First-principles data

crystal, symmetry, case, functional, remark, result
Al2Lu, Fd-3m, aluminum vacancy, PBEsol, the same calculation in r2SCAN missed its lab check on diffusion in compounds, "activation barrier for hopping 0.70 eV; activation enthalpy of diffusion, ΔHf + ΔHm, at stoichiometry and 300 °C 2.31 eV"
NiAl, Pm-3m, "Ag migration by the vacancy mechanism, on Ni's site, paired with a vacancy of Ni", PBEsol on r2SCAN geometries, not checked against measurements; an upper bound; activation energies built on it missed their lab check, "3D migration barrier 2.64 eV; maximum saddle-point energy of the dopant-moving jumps, with the lowest dopant–vacancy pair as zero 2.04 eV"
VN, P-6m2, "Co migration by the vacancy mechanism, on V's site, paired with a vacancy of V", HSE06 on r2SCAN geometries, not checked against measurements; a hybrid on so coarse a k-mesh is unreliable in a metal; activation energies built on it missed their lab check, "in-plane migration barrier, (001) plane 2.13 eV"
N6Ta5, P6_3/mcm, aluminum interstitial migration, HSE06 on r2SCAN geometries, not checked against measurements; a lower path may be missing; a hybrid on so coarse a k-mesh is unreliable in a metal, "in-plane migration barrier, (001) plane 3.58 eV"
MoSi2, I4/mmm, "silver diffusing by the vacancy mechanism, on Si's site, paired with a vacancy of Si", RPBE on r2SCAN geometries, not checked against measurements; activation energies built on it missed their lab check, "in-plane migration barrier, (001) plane 0.65 eV; upper bound on the barrier to 3D long-range migration, Em 1.61 eV; maximum saddle-point energy of the dopant-moving jumps, with the lowest dopant–vacancy pair as zero 0.11 eV"
Sc atom adsorbed on the mixed Sc–Si termination of CrB-type ScSi(010), -, "ideal cut, lowest-energy termination", r2SCAN, this method missed its lab check on pure metals' adatoms; uses lower magnetic states in which it wasn't relaxed, "hopping barrier along [001] 0.26 eV; activation energy Q for [001] diffusion, formation plus migration, at exact stoichiometry and 300 °C 3.00 eV; migration barrier perpendicular to [001] 0.56 eV; sum of formation and migration energies for diffusion across [001], stoichiometric composition at 300 °C 3.30 eV"
CMo2, Pbcn, "cobalt interstitial migration, axes a < c < b", HSE06 on r2SCAN geometries, not checked against measurements; a lower path may be missing; a hybrid on so coarse a k-mesh is unreliable in a metal, "in-plane migration barrier, (010) plane 0.97 eV"
Al adatom on the (110) surface of fcc Al, -, ideal cut, PBEsol, the same calculation in r2SCAN missed its lab check; this ideal face wouldn't be stable in equilibrium, hopping barrier along [-110] 0.47 eV; migration barrier perpendicular to [-110] 0.52 eV
CTa2, P-3m1, "silver diffusing by the vacancy mechanism, on Ta's site, paired with a vacancy of Ta", PBEsol on r2SCAN geometries, not checked against measurements; activation energies built on it missed their lab check, "in-plane migration barrier, (001) plane 3.03 eV; upper bound on the barrier to 3D long-range migration, Em 4.61 eV; maximum saddle-point energy of the dopant-moving jumps, with the lowest dopant–vacancy pair as zero 2.24 eV"
α-Al2O3, R-3c, "Zr migration by the interstitial mechanism, path: the lowest for long-range travel along one line, charge +2", r2SCAN, not checked against measurements, activation barrier for hopping 2.85 eV
Al3Hf, I4/mmm, "aluminum–hafnium divacancy, D022 structure", RPBE, the same calculation in r2SCAN missed its lab check on diffusion in compounds; a lower path may exist, "migration barrier along c 2.15 eV; Ea of diffusion along [001], formation energy included, stoichiometric material at 300 °C 5.59 eV"
HfN, Fm-3m, "platinum diffusing by the vacancy mechanism, on N's site, paired with a vacancy of N", PBEsol on r2SCAN geometries, not checked against measurements; activation energies built on it missed their lab check, "3D migration barrier 3.44 eV; maximum saddle-point energy of the dopant-moving jumps, with the lowest dopant–vacancy pair as zero 3.24 eV"
NbB2, P6/mmm, "Ru migration by the vacancy mechanism, on Nb's site, paired with a vacancy of Nb", RPBE on r2SCAN geometries, not checked against measurements; an upper bound; a lower path may be missing; activation energies built on it missed their lab check, "in-plane migration barrier, (001) plane 4.60 eV; upper bound on the barrier to 3D long-range migration, Em 7.37 eV; maximum saddle-point energy of the dopant-moving jumps, with the lowest dopant–vacancy pair as zero 2.66 eV"
Si3Ti5, P6_3/mcm, cobalt interstitial migration, RPBE on r2SCAN geometries, not checked against measurements, "activation energy for migration in the [001] direction 0.41 eV; upper bound on the barrier to 3D long-range migration, Em 2.11 eV; formation energy of the highest transition state for Co migration, referenced to bulk Co 0.94 eV"
periclase (MgO), -, "vacancy-mediated gallium diffusion on the magnesium sublattice, path: the lowest for long-range travel, charge -1", r2SCAN, not checked against measurements, activation barrier for hopping 2.08 eV
beta-Ga2O3, C2/m, "vacancy-mediated fluorine diffusion on the oxygen sublattice, path: the lowest for long-range travel along one line, charge +1", PBEsol, not checked against measurements, activation barrier for hopping 2.78 eV
beta-N4Si3, P6_3/m, "indium interstitial migration, path: the lowest for long-range travel along one line, charge +1", PBEsol, not checked against measurements, activation barrier for hopping 0.05 eV; migration volume (positive if pressure raises the barrier) 0.0 Å³; strain derivative of the migration barrier for biaxial strain in the (001) plane (tensile positive) -5 meV/%; strain coefficient of the migration energy under uniaxial tension along [100] -1 meV/%
diffusion of the B interstitial or interstitialcy along the Σ5 (210)[001] symmetric tilt grain boundary in diamond-cubic Si, -, charge 0, PBEsol, not checked against measurements, "migration barrier Em, [001] direction 1.09 eV; migration barrier Em, [1-20] direction 1.11 eV; migration barrier along the easiest direction, referenced to bulk 0.36 eV; migration barrier in the easiest direction minus the bulk's, plus the segregation energy -0.25 eV"
anatase TiO2, I41/amd, "W migration by the vacancy mechanism, path: the lowest for long-range travel along one line, on Ti's site, paired with a vacancy of Ti, charge -2", HSE06, not checked against measurements, "activation barrier for hopping 2.86 eV; migration volume (positive if pressure raises the barrier) 2.5 Å³; strain derivative of the migration barrier for biaxial strain in the (001) plane (tensile positive) 225 meV/%; lower limit over orientations of the slope of hopping barrier versus tensile strain, uniaxial loading along [100] 66 meV/%; highest change in migration barrier per unit tensile strain over all orientations, uniaxial stress along [100] 112 meV/%"
diffusion of the Al vacancy along the Σ5 (310)[001] symmetric tilt grain boundary in CsCl-type RuAl, -, -, RPBE, not checked against measurements, "migration barrier Em, [001] direction 0.30 eV; migration barrier Em, [1-30] direction 2.33 eV"
NZr, Fm-3m, "cobalt diffusing by the vacancy mechanism, on Zr's site, paired with a vacancy of Zr", RPBE on r2SCAN geometries, not checked against measurements; activation energies built on it missed their lab check, "3D migration barrier 2.51 eV; maximum saddle-point energy of the dopant-moving jumps, with the lowest dopant–vacancy pair as zero 0.42 eV"
cubic diamond (C), -, "germanium interstitial migration, path: the lowest for long-range travel, charge +2", PBEsol, -, activation barrier for hopping 4.87 eV
zinc-blende InP, F-43m, "chlorine interstitial migration, path: the lowest for long-range travel, charge +1", HSE06, -, activation barrier for hopping 1.27 eV
Ag, Fm-3m, "Pd migration by the vacancy mechanism, path: the lowest for long-range travel, on Ag's site, paired with a vacancy of Ag", PBEsol, -, activation barrier for hopping 1.13 eV